First-principles data

r2SCAN+rVV10 run on ZrCl4 on α-Al2O3(0001) chlorinated to 5.1 terminal Cl per nm², with 5.1 bridging OH per nm², coverage 0.73 per nm², intact finished: shortest bond from adsorbate Zr to surface Cl = 2.62 Å, shortest bond from adsorbate Cl to surface Al = 2.37 Å, largest change in Zr-Cl bond length on adsorption = 0.272 Å